First-principles data

HSE06 hybrid DFT run on monoclinic ZrO₂ in P2₁/c, #14, germanium substitutional on zirconium complexed with a vacant oxygen site, charge +1, spin 1/2, on the O site with 3 Zr at a mean 2.09 Å, about C1 symmetry, nucleus: O with 1 Ge at 1.96 Å and 2 Zr at 2.09 to 2.11 Å, 1.96 Å from the atom with the most spin (remark: this charge is never the stable one) finished: ¹⁷O A_iso = -58.2 MHz, axial component of the ¹⁷O hyperfine tensor, (A∥ − A_iso)/2 = -17.5 MHz, ¹⁷O quadrupolar coupling constant CQ = -2.89 MHz, quadrupole asymmetry parameter = 0.34, N↑ − N↓ in the atom's Voronoi cell = 0.113 electrons, spin-up minus spin-down s occupation in the atom's PAW sphere = 0.007 electrons
r2SCAN on HSE06 geometries run on HfZrO₄ in Pc, #7, aluminum substitutional on hafnium complexed with a fluorine substitutional on oxygen, polar orthorhombic phase, Hf and Zr in alternate (001) planes, charge +1, spin 1/2, on the O site with 2 Hf and 1 Zr at a mean 2.11 Å, about C1 symmetry, nucleus: O with 2 Hf at 2.01 to 2.20 Å and 1 Zr at 2.16 Å, 2.72 Å from the atom with the most spin (remark: a lower, rearranged state exists; in a test radical the isotropic part was over 25% off the all-electron value) finished: ¹⁷O A_iso = -7.33 MHz, axial component of the ¹⁷O hyperfine tensor, (A∥ − A_iso)/2 = -7.46 MHz
DD-PBE0 on HSE06 geometries run on corundum (Al₂O₃), nitrogen substitutional on oxygen complexed with copper in an interstitial position, charge -1, spin 1/2, about C1 symmetry, nucleus: O with 4 Al at 1.85 to 2.00 Å, 1.9 Å from the atom with the most spin (remark: this charge is never the stable one) finished: ¹⁷O A_iso = -32.4 MHz, axial component of the ¹⁷O hyperfine tensor, (A∥ − A_iso)/2 = -2.53 MHz, ¹⁷O quadrupolar coupling constant CQ = 2.49 MHz, N↑ − N↓ in the atom's Voronoi cell = 0.018 electrons
r2SCAN on HSE06 geometries run on monoclinic HfO₂, lutetium substitutional on hafnium, charge 0, spin 1/2, about C1 symmetry, nucleus: O with 3 Hf at 2.04 to 2.16 Å, 2.71 Å from the atom with the most spin (remark: a lower, rearranged state exists; in a test radical the isotropic part was over 25% off the all-electron value) finished: ¹⁷O A_iso = -15.0 MHz, axial component of the ¹⁷O hyperfine tensor, (A∥ − A_iso)/2 = -15.2 MHz
PBEsol on HSE06 geometries run on HfSiO4 in I41/amd, vanadium (V, which isn't a vacancy) on Hf's site, charge -1, spin 1, about Cs symmetry, nucleus: O with 1 Si at 1.62 Å, 1 V at 2.10 Å and 1 Hf at 2.22 Å, 2.1 Å from the atom with the most spin, mean of 2 alike finished: ¹⁷O A_iso = 4.77 MHz, axial component of the ¹⁷O hyperfine tensor, (A∥ − A_iso)/2 = -1.11 MHz, N↑ − N↓ in the atom's Voronoi cell = 0.012 electrons
HSE06 hybrid DFT run on hexagonal La2O3 in P-3m1, Sn on La's site, charge -2, spin 1/2, about C1 symmetry, nucleus: O with 5 La at 2.39 to 2.88 Å, 3.38 Å from the atom with the most spin (remark: this charge is never the stable one) finished: ¹⁷O A_iso = -8.70 MHz, axial component of the ¹⁷O hyperfine tensor, (A∥ − A_iso)/2 = -2.31 MHz, ¹⁷O quadrupolar coupling constant CQ = 1.54 MHz, quadrupole asymmetry parameter = 0.27, N↑ − N↓ in the atom's Voronoi cell = 0.022 electrons, spin-up minus spin-down s occupation in the atom's PAW sphere = 0.001 electrons
r2SCAN on HSE06 geometries run on β-Ga₂O₃ in C2/m, #12, lithium substitutional on gallium complexed with a nitrogen substitutional on oxygen, charge +1, spin 1, on the Ga site with 4 O at a mean 1.84 Å and the O site with 3 Ga at a mean 1.91 Å, about C1 symmetry, nucleus: O with 3 Ga at 1.84 to 1.92 Å, 2.61 Å from the atom with the most spin (remark: in a test radical the isotropic part was over 25% off the all-electron value) finished: ¹⁷O A_iso = -8.96 MHz, axial component of the ¹⁷O hyperfine tensor, (A∥ − A_iso)/2 = -2.48 MHz
DD-PBE0 on HSE06 geometries run on GaP, nitrogen substitutional on phosphorus complexed with an oxygen substitutional on phosphorus, charge 0, spin 1/2, about Cs symmetry, nucleus: O with 3 Ga at 1.98 to 2.00 Å, part of the defect, 3.08 Å from the atom with the most spin finished: ¹⁷O A_iso = -95.0 MHz, axial component of the ¹⁷O hyperfine tensor, (A∥ − A_iso)/2 = -5.52 MHz, ¹⁷O quadrupolar coupling constant CQ = 6.75 MHz, N↑ − N↓ in the atom's Voronoi cell = 0.072 electrons